Simulation summary

scandium trialuminide (Al3Sc) [Pm-3m, cubic] (L1_2 structure, at 2 GPa hydrostatic tension, shear on (111) along [11-2], other stresses relaxed, stress and strain measured from the hydrostatically stretched state) was studied in r²SCAN, where its Cauchy shear stress τ under 17.5% shear deformation equals 6.57 GPa, its Cauchy shear stress τ under 21% shear deformation equals 6.76 GPa, its Cauchy shear stress τ under 22.8% shear deformation equals 6.65 GPa and its Cauchy shear stress τ under 24.5% shear deformation equals 6.21 GPa.